DFT results

compound; symmetry; case; functional; result
(001) Pd2Ta surface; I4/mmm; film thickness 4.2 Å; r²SCAN+SOC; E_surf 2.22 J/m²
(001) K2Pd3Te4 surface; Fmmm; film thickness 13.5 Å; DFT-PBEsol; conduction band minimum below the vacuum level 3.10 eV
(10-10) Cs2I6U surface; P-3m1; film thickness 7.1 Å; DFT-PBEsol; net magnetic moment μ 0.22 Bohr magnetons per atom
(11-20) AuSnU surface; P63/mmc; film thickness 5.0 Å; DFT (LDA); electron work function 4.28 eV
H2S2SeTh2; R-3m; freestanding sheet, 3-layer stack; r²SCAN+rVV10; conduction band minimum below the vacuum level 4.45 eV
(11-20) Fe2MnNi surface; P-6m2; film thickness 3.7 Å; DFT-HSE06; calculated VBM–CBM gap 0.00 eV
AlHfPt6; P4/mmm; -; DFT-HSE06; DOS within ~0.4 eV of EF 0.389 states/eV per atom
ZrIrP; P-62m; (10-10) surface, 22.1 Å film; DFT-r2SCAN; E_surf 2.10 J/m²
Ge2NiPd3Si2; Pm; -; DFT-PBEsol; V/N 14.5 Å³/atom
ZrTiNb2Ge2; Fmm2; -; DFT-PBEsol; DOS within ~0.4 eV of EF 0.555 states/eV per atom
YZnIn6; P4/mmm; Sn substituting for In (site 1 of 2), 1 in 24; DFT-PBEsol; DOS within ~0.4 eV of EF 0.481 states/eV per atom
AuBi2La; P4/nmm; Y_La defect, 1 in every 8 substituted; r²SCAN+SOC; DOS within ~0.4 eV of EF 0.349 states/eV per atom